1. gas-phase dissociation RuCpEt(CO)⁺ → RuCp(CO) + C2H5⁺: ωB97M-V//ωB97X-D3(BJ) (remark: not checked against measurements) energy of dissociation at 0 K 3.91 eV
2. wurtzite AlN with Li on 4.17% of the cation sites and Ti on 8.33% of the cation sites, stress-free, one quasi-random Al42Ti4Li2N48 cell, uniform polarization reversal through the layered hexagonal structure: r2SCAN+rVV10 (remark: this method missed its lab check; real films switch at far lower fields) Ec,int from the path's maximum slope, forward direction 22.7 MV/cm, intrinsic coercive field from the maximum slope of the switching path, backward 22.5 MV/cm
3. Mg/Mo co-substituted wurtzite AlN with cation-site fractions of 6.25% Mg and 2.08% Mo, fully relaxed, single Al44Mg3MoN48 SQS, single domain: DFT-LDA (remark: the same calculation in r2SCAN+rVV10 missed its lab check) piezoelectric coefficient d33 7.9 pm/V, piezoelectric coefficient d31 -3.1 pm/V, piezoelectric coefficient d15 -3.1 pm/V, thin-film piezoelectric coefficient d33,f along c, substrate-clamped 5.74 pm/V
4. diamond cubic Si (space group Fd-3m), Sn on Si's site next to interstitial C, in its lowest form at each charge: DD-r2SCAN lowest eigenvalue of the elastic dipole tensor in charge state 0 (positive for lattice expansion) 0.6 eV, median of the three elastic dipole tensor eigenvalues for the defect with charge 0 (positive when the crystal tends to expand) 11.7 eV, largest principal value of the elastic dipole tensor in charge state 0 (positive for lattice expansion) 23.4 eV
5. fourth transition state in the aqueous cleavage of the Si-O bond of Si(OSiH3)2F-OSiH3 (a cluster model of SiO2) by water (helped by H3PO4), 3 further explicit waters, etchant at 1 mol/L, associative path; at this point: Si-O breaks: ωB97M-V/SMD//B3LYP-D4 bond order (Wiberg) of the Si–O linkage to the departing fragment 0.18, intrinsic atomic orbital (IAO) charge on the Si center 1.96 e, IAO charge on the leaving O -0.87 e
6. vacuum-separated HfO2 (100) slab containing 4 cation planes and constructed from the antipolar orthorhombic structure (space group Pbca), clean slab, indexed to a 10.0 × 5.2 × 5.0 Å bulk cell: r2SCAN+rVV10 (remark: not checked against measurements; it may have no barrier to the lower form; only metastable) size of the in-plane polar shift between the cation and anion sublattices in the middle of the film 0.024 Å, magnitude of the out-of-plane cation off-centering relative to the anions at the slab center 0.000 Å
7. InMe3 adsorbed on Ru(0001), with a full layer of H in fcc hollows, associative (non-dissociative) adsorption at 0.99 nm⁻²: r2SCAN+rVV10 shortest non-bonded adsorbate In to surface Ru distance 3.74 Å, largest adsorption-induced change in In-C bond length 0.014 Å
8. polar dissociation of an isolated CFClI2 molecule to CClI2⁺ and F⁻ by electron impact: CCSD(T)//ωB97X-D3(BJ) (remark: not checked against measurements) 0 K thermochemical threshold energy 8.55 eV